{"compound": "indium gallium aluminum arsenide In2GaAl5As8", "space_group": "P-42m", "method": "r2SCAN+rVV10", "density [g/cm³]": 4.49, "energy above competing phases [meV/atom]": 5, "cohesive energy [eV/atom]": 3.74}
{"compound": "Ti2MoRu", "space_group": "Fm-3m", "method": "r2SCAN", "density [g/cm³]": 8.12, "energy above competing phases [meV/atom]": 92, "cohesive energy [eV/atom]": 5.73, "states at Fermi level [per eV per atom]": 0.84}
{"compound": "beryllium gold aluminum oxide BeAuAlO3", "space_group": "R3m", "method": "r2SCAN", "density [g/cm³]": 8.05, "energy above competing phases [meV/atom]": 35, "cohesive energy [eV/atom]": 5.59}
{"compound": "platinum thallium arsenide Pt5TlAs", "space_group": "P4/mmm", "method": "r2SCAN", "density [g/cm³]": 17.77, "energy above competing phases [meV/atom]": 15, "cohesive energy [eV/atom]": 4.94, "states at Fermi level [per eV per atom]": 0.17}
{"compound": "BaCaOsH6", "space_group": "F-43m", "method": "r2SCAN", "density [g/cm³]": 5.44, "energy above competing phases [meV/atom]": 53, "cohesive energy [eV/atom]": 3.54}
{"compound": "ABW-type AlRbSiO4", "experiment": "density = 3.14 g/cm³", "method": "r2SCAN", "density [g/cm³]": 3.16, "energy above competing phases [meV/atom]": -49, "cohesive energy [eV/atom]": 5.94}
{"compound": "Li-Mg-Cu-Be compound LiMgCuBe3", "space_group": "R-3m", "method": "r2SCAN", "density [g/cm³]": 2.91, "energy above competing phases [meV/atom]": 103, "cohesive energy [eV/atom]": 3.09, "states at Fermi level [per eV per atom]": 0.25}
{"compound": "titanium iron osmium silicide TiFeOsSi", "space_group": "P4/nmm", "method": "r2SCAN", "density [g/cm³]": 10.73, "energy above competing phases [meV/atom]": 43, "cohesive energy [eV/atom]": 6.13}